With HSE06 hybrid DFT, we obtain for K2FeF5 (P4/mmm) a D_calc of 2.653 g/cm^3, a mean distance to the closest neighbouring atom of 2.166 Å, a lattice constant a of 6.054 Å, a length of lattice vector c of 3.912 Å and a K-site bond length averaged over the 10 nearest neighbours of 2.932 Å. In the lab, K2FeF5 (orthorhombic, Pn2_1a, Pna21) shows a density of 3.16 g/cm³ (measured density). Calculations on ordered In0.8Ga0.2P0.8As0.2 (I-4m2) with r2SCAN meta-GGA yield a volume per atom of 25.1 Å3/atom. With rVV10, we obtain for ZrW2Se8 (P-3m1) a volume per atom of 29.6 Å3/atom. With DFT-LDA, we obtain for Hf2WV2Se10 (P-3m1) (remark: doubtful) a C44 of 26.64 GPa, a MCA energy (positive for easy-axis anisotropy) of -0.012 meV atom⁻¹, a volumetric magnetocrystalline anisotropy Kmc (positive for easy axis, negative for easy plane) of -0.095 MJ/m³, an atomic orbital magnetic moment (most magnetic element) of -0.004 μ_B and a Hill-averaged Poisson ratio of 0.198. Calculations on PdAu3Ga6 (P3m1) with MACE-MPA-0 (machine-learned potential) yield a formation energy of -0.28 eV per atom. Calculations on Cr7Te8 (C2/m) with v2-sregTM yield a theoretical bandgap energy of 0.00 eV. With RPA@r2SCAN, we obtain for Ta2Mo5 (C2/m) a formation energy of -0.14 eV per atom. Calculations on CdZn6S7 (R3m) with HSE06 hybrid DFT yield a theoretical Eg (direct) of 2.766 eV. Calculations on germanium selenide (I4/mmm) with r2SCAN+rVV10 yield a D_calc of 5.757 g/cm^3, a mean distance to the closest neighbouring atom of 2.796 Å, a lattice constant a of 3.955 Å, a length of lattice vector c of 5.592 Å and a Se-site bond length averaged over the 6 nearest neighbours of 2.796 Å. Experiment gives GeSe (Pnma) a density of 5.6 g/cm³. Calculations on Ca2SiS4 (P21/m) with r2SCAN meta-GGA yield a directional harmonic mean hole mass ⟨1/mh*⟩⁻¹ of 0.789 m0. With SevenNet-0 (machine-learned potential), we obtain for Ca5Pt4 (C2/m) (remark: without LO-TO splitting) a highest phonon wavenumber at q = 0 (without LO–TO splitting) of 237 cm^-1. With EAM (force field), we obtain for CoPt2Pd (P4/mmm) a polycrystalline shear modulus in the Voigt-Reuss-Hill approximation of 64.48 GPa, a VRH-averaged elastic modulus E of 178.2 GPa, a C11 of 365.8 GPa, a C12 of 188.3 GPa, a C13 of 225.2 GPa and a C33 of 273.2 GPa. Calculations on InAl5As3Bi3 (P3m1) (on the lattice of InAl5As3Sb3) with MACE-MPA-0 (machine-learned potential) yield a polycrystalline shear modulus in the Voigt-Reuss-Hill approximation of 18.12 GPa, a VRH-averaged elastic modulus E of 49.89 GPa, a C11 of 92.02 GPa, a C12 of 51.39 GPa, a C13 of 53.29 GPa and a C33 of 109.0 GPa. Calculations on K2HgCl4 (C2/m) with GGA-PBEsol yield a compression modulus of 19 GPa. Calculations on Cu3InSb2 (Cmcm) with PET-OMAD-S (machine-learned potential) (remark: without LO-TO splitting) yield a highest phonon wavenumber at q = 0 (without LO–TO splitting) of 240 cm^-1. Calculations on V2FeCu5 (P-4m2) with PBEsol+SOC yield a total magnetic moment per atom of 0.09 μB per atom. Calculations on ordered Mg0.5Zn0.5O (I-42d) (+1.5% biaxial strain in the (001) plane, other dimensions held) with GGA-PBEsol yield a directional harmonic mean hole mass ⟨1/mh*⟩⁻¹ of 0.905 m0, a strain-induced change in total energy of 4.109 meV atom⁻¹ and an avg. in-plane stress (+ = tension) of 3.884 GPa. Calculations on ordered Sr2.5Ca0.5Cd2 (P4/mmm) (+1% biaxial strain in the (001) plane) with r2SCAN meta-GGA yield a N(E) within ~0.2 eV of EF of 0.807 states/eV per atom, a strain-induced change in total energy of 0.752 meV atom⁻¹ and an avg. in-plane stress (+ = tension) of 0.427 GPa. With PET-OMat-S (machine-learned potential), we obtain for Zr3NiGe2Si2 (Pmm2) (at 5 GPa) a volume per atom of 16.7 Å3/atom. With r2SCAN meta-GGA, we obtain for HfSc2PdCu2Zn3 (Amm2) (-0.75% biaxial strain in the (001) plane) a volume per atom of 16.2 Å3/atom. Calculations on Fe2Ni9Pb (P4/mmm) with MACE-MPA-0 (machine-learned potential) yield a volume per atom of 12.0 Å3/atom. Calculations on Sr2AgO2Br (R-3m) with r2SCAN meta-GGA yield a conduction-band effective mass of 0.61 m0. With GGA-PBEsol, we obtain for Ni12MgSi3 (P4/mmm) a total magnetic moment per atom of 0.07 μB per atom. Calculations on Al2H2FBr3 (P3m1) with r2SCAN+D3(BJ) yield a volume per atom of 15.3 Å3/atom. Calculations on Cd3SeTe2 (P-3m1) with r2SCAN meta-GGA yield a formation energy of -0.46 eV per atom. With AM05, we obtain for ordered Hf0.5Zr0.5TiAs (Cmmm) a theoretical bandgap energy of 0.00 eV. Calculations on SrNi2P2 (I4/mmm) (-1.2% biaxial strain in the (110) plane) with rMS-RPBEl yield a N(E) within ~0.2 eV of EF of 0.597 states/eV per atom, a strain-induced change in total energy of 1.682 meV atom⁻¹ and an avg. in-plane stress (+ = tension) of -1.171 GPa. Calculations on hexagonal Laves phase Mn2Co3Ge (P63/mmc) (-1.5% biaxial strain in the (11-20) plane, other dimensions held) with r2SCAN meta-GGA yield a theoretical bandgap energy of 0.00 eV. Calculations on CuInSn (P42/mmc) with r2SCAN meta-GGA yield a volume per atom of 21.4 Å3/atom. Calculations on Ga2TaBiO8 (Cmmm) (at 6 GPa) with GGA-PBEsol yield a polycrystalline shear modulus in the Voigt-Reuss-Hill approximation of 90.50 GPa, a VRH-averaged elastic modulus E of 239.2 GPa, a Hill-averaged Poisson ratio of 0.321, a longitudinal wave speed cL in a polycrystal of 6.459 km s⁻¹ and a vt (polycrystal) of 3.315 km s⁻¹. With GGA-PBEsol, we obtain for V2WRu3Si3 (Amm2) a theoretical bandgap energy of 0.00 eV. With SCAN, we obtain for Cu2HgSnSSe3 (Amm2) a N(E) within ~0.4 eV of EF of 0.294 states/eV per atom.